r²SCAN predicts that Ga3AlSb3As (space group #8) has a ρ of 5.117 g/cm³, a nearest-neighbor distance averaged over all atoms of 2.567 Å, a unit-cell edge length a of 14.13 Å, a unit-cell parameter b of 4.268 Å, a cell length c of 7.392 Å and a lattice angle β of the conventional cell of 100.0 deg.